Within r2SCAN, trigonal BBe₆N₄ (No. 156) is found to have a calculated electronic band gap of 0.00 eV. Within HSEsol, tetragonal Ba₄SrH₄(CN₂)₃ (No. 127) is found to have a calculated electronic band gap of 3.08 eV. Within HSE06, CsScF4 (Ama2) is found to have a calculated electronic band gap of 8.92 eV. Within HSE06, monoclinic O₉RbTa₃ (No. 12) is found to have a calculated electronic band gap of 4.03 eV.